Q: What does PBEsol give for Zr substituting for Mo in MoAl5 (space group R-3c) (1 in 8)?
A: The N(E) within ~0.4 eV of E_F is 0.237 states/eV per atom.

Q: What does r²SCAN give for the (110) face of Ti5CrRh4 intermetallic (space group P4/mmm) (t_film = 6.3 Å)?
A: The near-E_F spin polarization is 7.88 % and the largest single-site spin moment (m_max) is 3.498 μB.

Task: estimate the PBEsol result for Ba2IrMnO6 (barium iridium manganese oxide) (space group Fm-3m).
Answer: largest single-site spin moment (m_max) 2.684 μB

Q: What does r²SCAN give for Ta2WPt intermetallic (space group Ama2)?
A: The crystal density is 18.35 g/cc, the nearest-neighbor distance averaged over all atoms is 2.619 Å, the unit-cell edge length a is 5.125 Å, the unit-cell parameter b is 7.263 Å, the cell length c is 7.203 Å and the average bond length from W to its 14 closest atoms is 2.973 Å.

Task: estimate the AM05 result for Zr substituting for Ta (site 1 of 2) in TiTa2NbC4 (titanium tantalum niobium carbide) (space group P4mm) (1/8 substitution).
Answer: N(E) within ~0.4 eV of E_F 0.314 states/eV per atom

Task: estimate the HSE06 result for In substituting for Al (6-fold site) in andalusite (Al2SiO5) (1/8 substitution).
Answer: unit-cell edge length a 7.830 Å, unit-cell parameter b 7.958 Å, cell length c 5.688 Å, average distance from the impurity site to the 6 nearest atoms 2.125 Å and per-atom volume change ΔV/V_0 3.703 %

Task: estimate the HSE06 result for Y2NiZn intermetallic (space group Fm-3m).
Answer: N(E) within ~0.2 eV of E_F 0.479 states/eV per atom and average band velocity magnitude at E_F 5.360 10⁵ m/s

Task: estimate the PBEsol result for the (110) face of L10 VPt (t_film = 9.4 Å).
Answer: theoretical band gap 0.00 eV